DFT results

formula  symmetry  functional  result
YPuO₄  P4/mmm  r2SCAN+U  electron occupation of the 4d subshell per yttrium atom 1.1; occupied Y 4d band center relative to the valence band maximum -2.98 eV; electron occupation of the 6d subshell per plutonium atom 1.4; occupied Pu 6d band center relative to the valence band maximum -3.61 eV; electron occupation of the 5f subshell per plutonium atom 4.6; occupied Pu 5f band center relative to the valence band maximum -1.69 eV
AgScSnTe₃  P2₁/m  r2SCAN+rVV10  average Bader volume of Ag 19.9 Å3; average Bader volume of Sc 12.0 Å3; average Bader volume of Sn 25.0 Å3; average Bader volume of Te 36.9 Å3